Calculations on B33 ZrAl with DFT-r2SCAN yield a rms displacement along one axis at 0 K (Zr) of 0.037 Å and a rms displacement along one axis at 0 K (Al) of 0.051 Å.
Calculations on SrTiGe2O7 [C2] with DFT-r2SCAN yield a highest phonon frequency of 909 cm-1, a highest longitudinal phonon frequency at gamma of 894 cm-1, a mean phonon frequency of 386 cm-1, a Debye temperature of the mean phonon frequency of 741 K, a widest phonon gap of 77 cm-1 and a zero point energy of 71.8 meV/atom.
Calculations on Ca₂MnAs₂ [Cmc2₁] with r2SCAN and PBEsol+U yield a largest shear thickness coupling k2 of 5.1 %, a largest clamped film e31f of 0.62 C/m² and a largest harvesting figure of 2.7 GPa.
With r2SCAN+rVV10, we obtain for SnGeSe₂ [Pmc2₁] (at 600 K) a median free path (heat carriers) of 6.5 nm, a median speed (heat carriers) of 1.5 km/s and a median lifetime (heat carriers) of 4.2 ps.